DFT results

According to DFT (PBE), ZrGe3O8 (space group C222, no. 21) ((001) plane strained biaxially by +0.5%) has a calculated E_gap of 2.24 eV.